Computed values

The (010) surface of InGa2AsSb2 (Cm) (8.6 Å film) was studied in HSE06, where its calculated electronic band gap equals 1.41 eV.
Within MS-PBEl, a neutral Se-on-Sb antisite defect in In3SbSe2 (I4/mmm, no. 139) (calculated in a cell of 30 atoms) is found to have a near-Fermi-level density of states (DOS, window half-width ≈ 0.4 eV) of 0.314 states/eV per atom.
Within PBEsol, Li at the Au position (12-fold site) in Au7Cu2 (P-62m, no. 189) (substitution level 1/21) (remark: doubtful) is found to have a near-Fermi-level density of states (DOS, window half-width ≈ 0.4 eV) of 0.307 states/eV per atom.
Within r2SCAN, a thin (0001)-oriented layer of NbRu3 (ca. 9 Å thick) is found to have a WF of 4.50 eV.
The (100) surface of Cu7GaSi2 (I4/mmm) (5.9 Å film) was studied in HSE06, where its calculated electronic band gap equals 0.00 eV.
Within OFR2, NbCoAl5 (P4/mmm, no. 123) is found to have a near-Fermi-level density of states (DOS, window half-width ≈ 0.4 eV) of 0.478 states/eV per atom.
P at the O position (6-fold site) in LTO La2CuO4 (substitution level 1/16) was studied in SevenNet-0 (machine-learned potential), where its substitution energy equals 3.74 eV.
KVS2O8 (R-3, no. 148) was studied in PBEsol, where its unit-cell parameter a equals 4.792 Å and its lattice parameter c equals 24.21 Å. In experiments on it, a = 4.781, c = 23.545 Å (single crystal, 143 K).
Ti3Mo2Si3 (Amm2) was studied in r2SCAN, where its unit-cell parameter a equals 5.029 Å, its cell length b equals 12.64 Å and its lattice parameter c equals 7.421 Å.
Within HSE06, P at the Te position (site 3 of 4) in GeBi4Te7 (P-3m1, no. 164) (substitution level 1/21) is found to have a calculated widest DOS gap near the Fermi level EF of 0.684 eV and a calculated HOMO-LUMO gap of 0.000 eV. In experiments on undoped GeBi4Te7 (P-3m1), the band gap is 0.22 eV (0 K).
alpha-Gd2S3 was studied in PBEsol+SOC, where its magnetic moment per atom equals 2.78 Bohr magnetons per atom.
Within optB86b-vdW, In3Al2P5 (C2/m) is found to have a near-Fermi-level density of states (DOS, window half-width ≈ 0.4 eV) of 0.438 states/eV per atom.
Fe3CoNi8 (Cmmm, no. 65) was studied in r2SCAN, where its unit-cell parameter a equals 4.951 Å, its cell length b equals 14.86 Å and its lattice parameter c equals 3.542 Å.
Li at the Si position (9-fold site) in Pt2Si (P31m, no. 157) (substitution level 1/9) was studied in SCAN+rVV10 (remark: doubtful: it includes the strain energy of another functional's geometry), where its substitution energy equals 1.34 eV.
Ge at the Si position in LaZnSi (P6_3/mmc, no. 194) (substitution level 1/12) was studied in vdW-DF3-opt2, where its near-Fermi-level density of states (DOS, window half-width ≈ 0.4 eV) equals 0.614 states/eV per atom.
Within PBEsol, the (110) surface of L10 VRh (3.8 Å thick) is found to have a surface formation energy of 2.88 J m⁻².